DFT results

According to GGA-PBEsol, Pt8Hf [I4/mmm] has a calculated band gap of 0.00 eV.
According to HSE, CdSrS2O8 [R-3] has a calculated band gap of 6.48 eV.